Computed values

Within r2SCAN meta-GGA, intermetallic YSc₄Al₂ (R-3m) is found to have a λ at the reflectance dip of 690 nm and a R at the reflectance dip of 49 %. intermetallic CaGa (Pnma) was studied in r2SCAN meta-GGA, where its λ at the reflectance dip equals 440 nm and its R at the reflectance dip equals 43 %. the calcium magnesium platinum silicide Ca₂MgPt₃Si₄ (P-4m2) was studied in r2SCAN meta-GGA, where its λ at the reflectance dip equals 400 nm and its R at the reflectance dip equals 31 %. intermetallic VRuIr₂ (P4/mmm) was studied in r2SCAN meta-GGA, where its λ at the reflectance dip equals 630 nm and its R at the reflectance dip equals 65 %. Within r2SCAN meta-GGA, La2Rh2Cu (Immm) is found to have a λ at the reflectance dip of 520 nm and a R at the reflectance dip of 48 %. Within r²SCAN+rVV10, the vanadium selenide VSe₂ (R-3m) is found to have a λ at the reflectance dip of 460 nm and a R at the reflectance dip of 30 %. Sc4Ge2O (I4/mmm) was studied in r2SCAN meta-GGA, where its λ at the reflectance dip equals 720 nm and its R at the reflectance dip equals 41 %. CaZn6Si2 (P4/mmm) was studied in r2SCAN meta-GGA, where its λ at the reflectance dip equals 510 nm and its R at the reflectance dip equals 59 %. intermetallic CaIrZn (Imma) was studied in r2SCAN meta-GGA, where its λ at the reflectance dip equals 400 nm and its R at the reflectance dip equals 40 %. Hf₄BTe₅ (C2/m) was studied in r²SCAN+rVV10, where its λ at the reflectance dip equals 400 nm and its R at the reflectance dip equals 31 %. TiMnFeGa (F-43m) was studied in r2SCAN meta-GGA, where its λ at the reflectance dip equals 520 nm and its R at the reflectance dip equals 44 %. Within r2SCAN meta-GGA, TiCuAu (I4mm) is found to have a λ at the reflectance dip of 410 nm and a R at the reflectance dip of 40 %. the strontium platinum germanide SrPtGe₃ (I4mm) was studied in r2SCAN meta-GGA, where its λ at the reflectance dip equals 520 nm and its R at the reflectance dip equals 47 %. the strontium antimonide SrSb (P6₃/mmc) was studied in r²SCAN+rVV10, where its λ at the reflectance dip equals 640 nm and its R at the reflectance dip equals 32 %. Y2Ru (I4/mcm) was studied in r2SCAN meta-GGA, where its λ at the reflectance dip equals 650 nm and its R at the reflectance dip equals 48 %. Within r2SCAN meta-GGA, intermetallic La₂NiAl₁₀ (I4/mmm) is found to have a λ at the reflectance dip of 440 nm and a R at the reflectance dip of 57 %. the barium palladium silver germanide Ba₂Pd₄AgGe₃ (P-4m2) was studied in r2SCAN meta-GGA, where its λ at the reflectance dip equals 430 nm and its R at the reflectance dip equals 35 %. Within r2SCAN meta-GGA, intermetallic Zr₄Ru₅Al (P4/mmm) is found to have a λ at the reflectance dip of 620 nm and a R at the reflectance dip of 49 %. Within r2SCAN meta-GGA, intermetallic Ca₃Ag₆Sn₅ (Immm) is found to have a λ at the reflectance dip of 450 nm and a R at the reflectance dip of 53 %. the calcium nickel aluminum arsenide Ca₂Ni₃AlAs₄ (P-4m2) was studied in r2SCAN meta-GGA, where its λ at the reflectance dip equals 600 nm and its R at the reflectance dip equals 35 %. Within r²SCAN+rVV10, GaLa₄TeS₂ (P2/m) is found to have a λ at the reflectance dip of 390 nm and a R at the reflectance dip of 20 %. Within r2SCAN meta-GGA, La₄NSeS₂ (P2/m) is found to have a λ at the reflectance dip of 550 nm and a R at the reflectance dip of 8 %. intermetallic Ba₂Rh₄InSn (P-3m1) was studied in r2SCAN meta-GGA, where its λ at the reflectance dip equals 530 nm and its R at the reflectance dip equals 43 %. Within r2SCAN meta-GGA, intermetallic Sc₂CuAg (Fm-3m) is found to have a λ at the reflectance dip of 510 nm and a R at the reflectance dip of 29 %.